[HSE06 (relaxed in HSE06)] F on O's site in amorphous In-Ga-Zn oxide (In:Ga:Zn = 2:3:1), at an O site originally bonded to Ga at 1.84 Å, Ga at 1.85 Å, In at 2.16 Å (remark: a learned potential made the glass; not checked against measurements; one site in one model): O vacancy filling energy relative to ½F2 (q = 0 empty, q = +1 filled, E_F at the CBM, negative if exothermic) = -4.19 eV, O vacancy filling energy relative to ½F2 (q = +2 empty, q = +1 filled, E_F at the CBM, negative if exothermic) = -4.69 eV
[HSE06 on r2SCAN geometries] amorphous phase of In-Ga-Zn-O with 3:1:2 cation stoichiometry, In atom (neighbours O at 2.13, 2.13, 2.20 and 2.33 Å; nearest metal Zn at 3.07 Å; 2.05 Å from the defect) with the most spin in its sphere at an O vacancy (charge +1; the missing O was bonded to 3 In; nearest metals In at 2.1 Å, In at 2.3 Å, In at 3.0 Å, Zn at 3.4 Å and Zn at 3.4 Å) (remark: not checked against measurements; a learned potential made the glass; it may ionize in a larger cell; this method's Ga and In couplings were 30 to 70% too small in two measured radicals; the isotropic part lacks core polarization; this form is never the stable one in HSE06): isotropic ¹¹⁵In HFCC = 4644 MHz, weakest principal hyperfine coupling to the indium-115 nucleus = 4558 MHz, A_mid(¹¹⁵In) (hyperfine principal value of intermediate magnitude) = 4562 MHz, ¹¹⁵In HFCC (largest-magnitude principal component) = 4810 MHz
[r2SCAN] Ir at an Ru site in a-Ru72B28, arithmetic mean over sites (remark: not checked against measurements; a learned potential made the glass; sites were chosen for an easy hop of the host's atom): E_b(solute–V_Ru), neighbouring pair, positive for attraction = 0.07 eV, migration barrier into a neighboring Ru vacancy = 0.77 eV
[HSE06] 4H-SiC (space group P63mc), O on C's site, 4H polytype, charge +1, spin 1/2, on the hexagonal site of C, about Cs symmetry: net spin magnetization summed over all C sites = 0.20 electrons, net spin magnetization summed over all O sites = 0.11 electrons, net spin magnetization summed over all Si sites = 0.69 electrons
[HSE06 on r2SCAN geometries] a-InGaZnO4 at a low density of 5.24 g/cm³, In atom (bonded to 4 O; to 6 O without the defect; 2.53 Å from the defect) at an O vacancy (charge +2; the missing O was bonded to 2 In and 2 Zn; nearest metals Zn at 2.3 Å, In at 2.5 Å, Zn at 3.1 Å, Ga at 3.3 Å and In at 3.3 Å) (remark: such values missed their lab check, which had only other elements; a learned potential made the glass; the sign means little, as η is near 1): ¹¹⁵In quadrupolar coupling constant C_Q = -184 MHz
[r2SCAN-D4//ωB97X-D3(BJ)] gas-phase negative ion formation via e⁻ + PF2Br → PFBr⁻ + F (remark: not checked against measurements): thermochemical threshold E_th(0 K) = 4.01 eV
[HSE06] diamond cubic Si (space group Fd-3m), interstitial Ta, charge 0, spin 1/2, about C3v symmetry, nucleus: Si with 4 Si at 2.35 to 2.36 Å, 6.09 Å from the atom with the most spin, mean of 6 alike (remark: sensitive to the k-mesh): net spin within the atom's Voronoi cell = 0.005 electrons, integrated s spin density inside the atomic PAW sphere = 0.001 electrons, local p-channel spin population (PAW-sphere projection) = 0.001 electrons
[r2SCAN] titanium disilicide (TiSi2) (space group Fddd, #70), F at a vacancy trap on the Si sublattice, F coordinated by 2 Ti and 1 Si, vacancy formation energy included, F from HF releasing H2, removed Si referenced to elemental Si (remark: not checked against measurements): E_sol (no ZPE) = 2.09 eV, zero-point-corrected energy of solution ΔE_sol = 2.02 eV
[B3LYP-D4/C-PCM] TS2 (Si–N hydrolysis assisted by H3PO4, Si nitride model cluster Si(NHSiH3)2F-NHSiH3, aqueous phase), 3 further explicit waters, etchant at 1 mol/L, associative path; at this point: 2 H transfers: length of the Si–N bond to the leaving group = 1.728 Å, magnitude of the imaginary wavenumber = 463 1/cm
[PBE0-D3(BJ)/SMD//B3LYP-D4] the aqueous cleavage of the Si-O bond of Si(C2H5)(OH)2-OSiH3 (a cluster model of a low-k film or a silane's monolayer) by acid hydrolysis with H3O⁺, 3 further explicit waters, etchant at 1 mol/L, associative path (remark: this method missed its lab check; probably too high, as the hydronium must stay beside the bond): largest free energy barrier at 25 °C measured from the reactants or any preceding minimum = 91.3 kJ mol⁻¹, log10(k_Eyring/s⁻¹) per bond at 25 °C with 1 mol/L etchant = -3.2
[optB88-vdW//rev-vdW-DF2] an adlayer of SiF on Rh(111), 1.01 nm² cell (remark: at best metastable in rev-vdW-DF2; lies above a mixture of thinner and denser layers in rev-vdW-DF2): average formation energy ΔE_form per adsorbed species at 13.9 adsorbates/nm², with gaseous HF, SiH4 and H2 as references = -1.98 eV
[LDA] wurtzite-type AlN with zinc substituted on 16.7% and silicon on 16.7% of the cation sites, (0001)-oriented film at -3% biaxial strain, single Al32Zn8Si8N48 special quasirandom structure (remark: not checked against measurements): unit-cell parameter a = 2.987 Å, c-axis length = 5.052 Å